DFT results

PBE gives a neutral O vacancy (next to 2 Al and 1 Si) in monoclinic Al$_{2}$Ga$_{2}$SiO$_{8}$ (C2/m) (26-atom cell, from the pure elements) (remark: doubtful: it includes the strain energy of another functional's geometry) a defect formation energy of 6.33 eV.

LDA predicts that a neutral native Si interstitial in tetragonal NiCoSi$_{4}$ (P4/mmm) (under -1% of biaxial strain in the (001) plane, 24-atom cell, from the pure elements) (remark: doubtful: it includes the strain energy of another functional's geometry) has a defect formation energy of 4.16 eV.

PBEsol+D3 predicts that a neutral Al vacancy in trigonal AlGa$_{2}$PSb$_{2}$ (P3m1) (24-atom cell, from the pure elements) (remark: doubtful: it includes the strain energy of another functional's geometry) has a defect formation energy of 2.18 eV.

LDA gives a neutral native N interstitial in monoclinic Ge$_{2}$SiN$_{4}$ (Cc) (28-atom cell, from the pure elements) (remark: doubtful: it includes the strain energy of another functional's geometry) a defect formation energy of 2.60 eV.

PBE predicts that a neutral V-on-Mo antisite in VMoN2 (P-3m1) (36-atom cell, from the pure elements) has a defect formation energy of -1.21 eV.

PBEsol gives a neutral Si vacancy (7-fold site) in rhombohedral NiTiSi$_{4}$ (R-3m) (24-atom cell, from the pure elements) a defect formation energy of 1.80 eV.

PBEsol gives a neutral interstitial B atom in hexagonal Pt$_{5}$La (P6/mmm) (36-atom cell, La-rich) (remark: doubtful) a defect formation energy of 1.40 eV.

PBEsol gives a neutral O interstitial in TaNbCN (R3m) (28-atom cell, from the pure elements) a defect formation energy of 0.73 eV.

r²SCAN predicts that a neutral Cr-on-Te antisite (site 2 of 4) in a sheet of Cr$_{2}$VSeSTe$_{4}$ (27-atom cell, from the pure elements) (remark: not the ground state; doubtful: it includes the strain energy of another functional's geometry) has a defect formation energy of 0.77 eV.

PET-OMat-S (machine-learned potential) gives a neutral Pd vacancy (next to 5 Al and 7 Pd) in orthorhombic Al$_{3}$Pd$_{5}$ (Pbam) (32-atom cell, Al-rich) a defect formation energy of 0.22 eV.

PBEsol predicts that a neutral Co-on-Fe antisite in tetragonal NiCoFe (I4mm) (27-atom cell, from the pure elements) has a defect formation energy of -0.04 eV.

vdW-DF-cx gives a neutral Cd vacancy in orthorhombic ZnCd$_{2}$S$_{3}$ (Imm2) (30-atom cell, from the pure elements) (remark: doubtful: it includes the strain energy of another functional's geometry) a defect formation energy of 3.95 eV.

PBEsol predicts that a neutral N vacancy (next to 3 Al, 2 Sc and 1 Y) in triclinic AlScYN$_{3}$ (P1) (24-atom cell, from the pure elements) (remark: doubtful: it relaxed to a cell whose proportions differ from the given one's by over 8%) has a defect formation energy of 3.22 eV.

r²SCAN gives a neutral Fe vacancy in orthorhombic NiFeB$_{2}$ (Amm2) (24-atom cell, from the pure elements) (remark: doubtful: it includes the strain energy of another functional's geometry) a defect formation energy of 1.45 eV.

SevenNet-0 (machine-learned potential) gives a neutral Al vacancy in cubic aluminum nitride (AlN) (F-43m) (32-atom cell, Al-rich) a defect formation energy of 9.45 eV.

r²SCAN gives a neutral Se vacancy (site 2 of 4) in monoclinic Nb$_{3}$TaSe$_{8}$ (P2/m) (24-atom cell, from the pure elements) a defect formation energy of 2.57 eV.